Computed values

Crystal  Space group  Case  Functional  Remark  Result
Ge3As2P  C2/m, monoclinic  -  MACE-MPA-0+D3(BJ) (machine-learned potential)  -  ΔEf -0.02 eV atom⁻¹
MnAuAg  I4mm  (110) surface, 7.1 Å film  PBEsol+DMFT  -  maximum PM-phase persistent d-shell moment 3.985 μB; max. d-shell μ_inst 4.044 μB
Hf4Ir4Co2Ni2Al3Ga  Fmm2, orthorhombic  -  MACE-MPA-0 (machine-learned potential)  -  ΔEf -0.76 eV atom⁻¹
LaPt3Al2  Cmcm, orthorhombic  neutral point defect La_i, 24-atom simulation cell, with respect to the elemental phases  OFR2  doubtful: it includes the strain energy of another functional's geometry  E_form 1.44 eV
cubic Laves phase ZrMo2  -  point defect W_Mo, 6.25% W substitution  LAK  -  density of states within about 0.4 eV of the Fermi energy 0.540 states/eV per atom
Sn5Ge3Si4  P1  neutral Si vacancy (next to 2 Si and 2 Sn), 24-atom cell, from the pure elements  LDA  doubtful  E_form 1.50 eV
Z-phase NbCrN(110) slab  -  4.2 Å slab  HSE06  -  density of states within about 0.2 eV of the Fermi energy 0.367 states/eV per atom
ZrGe2N4  R3m, rhombohedral  point defect Sn_Ge (3-fold site), substituted fraction x = 1/8  PET-OMat-S (machine-learned potential)  -  substitution energy E_sub 0.25 eV
PdAuAg(100) slab  C2, monoclinic  6.9 Å slab  PET-MAD-S 1.6 (machine-learned potential)  -  specific surface energy 1.09 J m⁻²
BaSiTe3(100) slab  P-1, triclinic  22.6 Å slab  PBEsol+D3(BJ)  -  calculated band gap 1.10 eV
Zr6NbMoC8  C2/m, monoclinic  neutral point defect Nb_Zr (site 3 of 3), 48-site supercell  optPBE-vdW  -  density of states within about 0.4 eV of the Fermi energy 0.268 states/eV per atom
TiNb5C2As2  Amm2, orthorhombic  -  PET-MAD-S 1.6 (machine-learned potential)  -  polycrystalline shear wave velocity 3.370 km s⁻¹; θD from elastic constants 457.8 K